First-principles data

With PBEsol, we obtain for a single Al adatom at a B step (with a triangular microfacet) of Ru(0001) a d_NN(Ru) at the step foot of 2.49 Å, a Bader net atomic charge at the bottom of the step of 1.13 e and a magnitude of the Hirshfeld-partitioned spin moment at the step foot of 0.00 μ_B.